Simulation summary

DD-PBE0 on HSE06 geometries gives a complex of Be at the Al position and C at the N position (Be(Al)–C(N)) in wurtzite aluminum nitride [P63mc, hexagonal] (charge -1, spin 1/2, about C3v symmetry, nucleus: N with 1 Be at 1.77 Å and 3 Al at 1.88 to 1.89 Å, 3.09 Å from the atom with the most spin, mean of 3 alike) a ¹⁴N isotropic hyperfine coupling constant of 5.85 MHz, a ¹⁴N anisotropic hyperfine constant b (A∥ = a + 2b) of 1.72 MHz, a ¹⁴N quadrupole coupling constant e²qQ/h of -0.26 MHz and a ∫(ρ↑ − ρ↓) dV over the atom's Voronoi cell of 0.031 electrons. DD-PBE0 on HSE06 geometries gives a complex of O at the N position and a N vacancy defect (O(N)–Vac(N)) in wurtzite gallium nitride (charge +1, spin 1/2, about Cs symmetry, nucleus: N with 4 Ga at 1.94 Å, 4.83 Å from the atom with the most spin, mean of 2 alike) a ¹⁴N isotropic hyperfine coupling constant of 16.2 MHz, a ¹⁴N anisotropic hyperfine constant b (A∥ = a + 2b) of 1.89 MHz, a ¹⁴N quadrupole coupling constant e²qQ/h of 0.37 MHz and a ∫(ρ↑ − ρ↓) dV over the atom's Voronoi cell of 0.041 electrons. r²SCAN on HSE06 geometries predicts that a complex of C at the B position and O at the N position (C(B)–O(N)) in c-boron nitride (charge +1, spin 1/2, about C3v symmetry, nucleus: N with 4 B at 1.54 to 1.56 Å, 3.72 Å from the atom with the most spin, mean of 3 alike) (remark: in a test radical the isotropic part was over 25% off the all-electron value) has a ¹⁴N isotropic hyperfine coupling constant of 4.59 MHz and a ¹⁴N anisotropic hyperfine constant b (A∥ = a + 2b) of 0.48 MHz.